formula; space group; case; method; remark; result
NbAs; I4_1md; unsupported 1.13-nm-thick nanosheet with (112) faces, made, 10 atomic layers, unlike faces with the top one Nb-terminated, with 3.2 H atoms/nm² adsorbed in an ordered layer on the top face; r2SCAN meta-GGA; magnetic here, unlike the bulk, perhaps spuriously; "adsorbate height h_H measured from the film's topmost atom 0.95 Å; closest contact distance from adsorbed hydrogen to any niobium atom 1.94 Å"
MoP; P-6m2; unsupported 1.13-nm-thick nanosheet with (11-20) faces, made, 7 atomic layers, with 5.6 H atoms/nm² adsorbed in an ordered layer on the top face; r2SCAN meta-GGA; magnetic here, unlike the bulk, perhaps spuriously; "adsorbate height h_H measured from the film's topmost atom 0.75 Å; closest contact distance from adsorbed hydrogen to any molybdenum atom 1.96 Å"